Computed values

formula & symmetry & system & theory & remark & result \\
\hline
Ge₂Ni₃PtSi₂ & P4mm & substitutional aluminum on the silicon site (AlSi) (10-fold site), under -1% of biaxial strain in the (001) plane, 25% Al & DFT (PBE) & - & a-axis length 3.276 angstrom; lattice constant c 9.915 angstrom; average of the 10 shortest interatomic distances from the doping site 2.624 angstrom; ΔV/V (per-atom volumes) 0.464 % \\
GaHf₅Sn₃ & P6₃/mcm & substitutional titanium on the hafnium site (TiHf) (8-fold site), 1 in 20 & DFT (PBEsol) & - & substitutional energy 0.04 eV \\
rhombohedral GeTe & - & (11-20) slab, 10.4 Å film & DFT (r2SCAN) & - & E_surf 0.34 J m-2 \\
SnSi2 & I-4m2 & In substituting for Sn, 1 in 10 & DFT (PBEsol) & - & calculated HOMO-LUMO energy gap ΔE_HL 0.000 eV \\
CHfSiTi & Pmn2₁ & (100) slab, 6.1 Å film & DFT (PBEsol) & - & E_surf 2.45 J m-2 \\
In5As3Sb2 & I-4m2 & (100) surface, 4.4 Å film & DFT (r2SCAN) & - & electron affinity χ 3.74 eV \\
ordered Ba₀.₇₅Sr₀.₂₅Si₂ & R32 & substitutional zinc on the silicon site (ZnSi) (site 2 of 2), 1 in 16 & DFT (PBE) & doubtful: it includes the strain energy of another functional's geometry & substitutional energy 0.08 eV \\
GeSb2S2Te2 & R3m & sheet, 1 layer & r2SCAN+rVV10 & doubtful: it includes the strain energy of another functional's geometry & E_f -0.08 eV atom⁻¹ \\
AsGaInN & P3m1 & (11-20) slab, 7.6 Å film & DFT (LDA) & - & calculated band gap E_g 0.47 eV \\
MoSeTe₃Ti & P3m1 & substitutional bromine on the selenium site (BrSe), 1 in 4 & rev-vdW-DF2 & - & a-axis length 3.569 angstrom; lattice constant c 13.66 angstrom; average of the 3 shortest interatomic distances from the doping site 2.659 angstrom; ΔV/V (per-atom volumes) 0.593 % \\
LuNbO4 & P2/c & - & DFT (PBE) & - & separation of the closest pair of atoms 1.867 angstrom \\
ordered Ga₀.₄Al₀.₆P & Cm & substitutional zinc on the gallium site (ZnGa), 1 in 6 & PBEsol+D3(BJ) & doubtful: it includes the strain energy of another functional's geometry & substitutional energy 1.11 eV \\